First-principles data

Within r²SCAN+U, CrSnIrO6 (space group P42nm) is found to have a volume of 10.9 Å³ per atom.
Within r²SCAN+U, BaNiRuO6 (space group C2) is found to have a volume of 14.1 Å³ per atom.